Crystal, Space group, Case, Theory, Remark, Calculated lowest direct band-gap energy E_dir [eV]
GaB₃P₃Sb, "Cm, no. 8", -, GGA-PBEsol, doubtful: the gap is so narrow that the bands may be crossed or inverted, 0.373
Sc₂Sr₃O₅Te, "P4/mmm, no. 123", -, HSE, -, 3.374
GaNiTa, "F4̄3m, no. 216", -, HSE, -, 0.458
W2SnS3Se3, Cm, -0.8% biaxial strain in the (001) plane, rVV10, -, 0.276
InCdPS, "R3m, no. 160", [0001] axis strained uniaxially by +2.4%, TASK, -, 1.841
Zn2Hg2SSeTe2, Cmm2, -, HSE, -, 0.692
WAlO4, C2/m, -, r²SCAN0, -, 3.361
ordered Sc₀.₅Ga₀.₅N, "Pmm2, no. 25", lattice parameters set to ScInN₂ values, GGA-PBEsol, -, 0.746